Computed values

formula, symmetry, case, method, remark, result, experiment
orthorhombic Pb3S2Se, #71, +0.75% axial strain in the [100] direction, optB88-vdW, -, calculated minimum vertical band gap 0.626 eV, -
cubic Ge7Si, #215, (110)-plane biaxial strain: +1%, DFT (r2SCAN), -, E_strained − E_unstrained 2.413 meV per atom; average in-plane stress (tensile positive) 1.707 GPa, -
cubic CaGeO6Ti2, #225, -, DFT (LDA), -, me* 0.55 m_e, -
Mg4STe3, P-4m2, -0.75% biaxial strain in the (001) plane, DFT-PBE, without LO-TO splitting, highest phonon wavenumber at q = 0 (without LO–TO splitting) 310 1/cm, -
monoclinic CdHg2Se8Zn5, #6, -, DFT (LDA), -, mean distance between the selenium site and the 4 closest atoms 2.498 Å, -
rhombohedral IrPt, #166, in the PtCu lattice, DFT-PBEsol, -, mean NN distance 2.631 Å; mean distance between the iridium site and the 12 closest atoms 2.667 Å, -
Y2TaNbO8, P2, at 8 GPa, DFT-PBE, -, a 5.081 Å; cell length b 5.361 Å; c lattice constant 5.269 Å; mass density 6.745 g/cm3; mean NN distance 1.970 Å; shortest O–neighbor distance in the first coordination shell 1.854 Å, -
Se2V, -, "nanosheet, uniaxial strain εxx = -0.5%, x ∥ shortest lattice vector", DFT-PBEsol, not the ground state, work function φ 5.0 eV, -
tetragonal Hf2Mg3O9Zr, #123, -, DFT-PBEsol, -, E_form -2.6 eV atom⁻¹, -
A15 AuNb3, -, -, PET-OMat-S (machine-learned potential), -, E_form -0.1 eV atom⁻¹, -
tetragonal AlN2Y, #123, -, SevenNet-0 (machine-learned potential), -, lowest zone-center optical phonon frequency (negative if imaginary) -349.2 1/cm, -
rhombohedral Al2O3, #160, -, DFT-PBEsol, -, calculated minimum vertical band gap 4.048 eV, "Al2O3 (α, R-3c): band gap 8.8 eV (direct)"
rhombohedral CuKNa4Sb2, #166, -, DFT-PBEsol, -, calculated bandgap 0.6 eV, -
In3Ga5N8, Pm, "+1.5% biaxial strain in the (001) plane, other dimensions held", GFN1-xTB (tight binding), -, E_strained − E_unstrained 4.279 meV per atom; average in-plane stress (tensile positive) 3.052 GPa, -
orthorhombic BCoPd, #69, -, WC, -, net magnetization 0.3 μB per atom, -
orthorhombic HfO2, #29, +3% [100]/[010] shear strain, PET-MAD-S 1.6 (machine-learned potential), -, E_strained − E_unstrained 4.142 meV per atom; tangential stress 3.975 GPa, -